## AlB<sub>2</sub>N<sub>3</sub> (#119), -0.5% equibiaxial strain in (001)
SOGGA results
cell volume per atom: 7 A^3/atom

## Al<sub>4</sub>ScN<sub>5</sub> (#119)
DFT-r2SCAN results
lowest zone-center optical phonon frequency (negative if imaginary): 144.8 1/cm
direction-averaged lattice contribution to the thermal conductivity at 300 K: 103.6 W/(m·K)
300 K lattice thermal conductivity (LTC) transverse to the c axis: 132.8 W/(m·K)
average lattice thermal conductivity of the isotopically pure crystal at 300 K: 103.7 W/(m·K)

## Cu<sub>3</sub>Pd<sub>2</sub>Ba (#191), with the lattice vectors of BaNi<sub>2</sub>Cu<sub>3</sub>
DFT-r2SCAN results
bulk resistivity × MFP, c direction: 16.62 10⁻¹⁶ Ω m²

## Rb2CsNbSe4 (I-42m)
DFT-PBEsol results
E<sub>form</sub>: -1.0 eV/atom